DFT results

| crystal | symmetry | case | method | remark | surface formation energy [J/m²] |
|---|---|---|---|---|---|
| cubic argentous oxide | - | (1 1 1) facet, 10.9 Å film | r2SCAN | - | 0.7 |
| LiZrSiP | P4/nmm, #129 | (1 0 0) facet, 7.1 Å film | PBE | doubtful: it includes the strain energy of another functional's geometry | 1.8 |
| Ag4GeCS6 | Cm | (010) surface, 5.9 Å film | SevenNet-0 (machine-learned potential) | - | 0.1 |
| CdZnTe2 | R3m | (11-20) surface, 6.8 Å film | PET-MAD-S 1.6 (machine-learned potential) | - | 0.3 |
| hafnium zirconate (HfZrO4) | P21/m, #11 | (0 1 0) facet, 5.4 Å film | PBEsol | doubtful: the cell's symmetry or starting geometry may have kept it from a lower structure | 1.8 |
| In2GaAs3 | I-4m2, #119 | (1 0 0) facet, 8.4 Å film | PBE | doubtful: it includes the strain energy of another functional's geometry | 0.5 |
| bismuth selenide chloride (BiSeCl) | Pnma, #62 | (0 0 1) facet, 15.0 Å film | AM05 | doubtful: it includes the strain energy of another functional's geometry | 0.1 |
| YPtGa3 | I-4m2, #119 | (1 0 0) facet, 8.1 Å film | r2SCAN | doubtful: it includes the strain energy of another functional's geometry | 1.3 |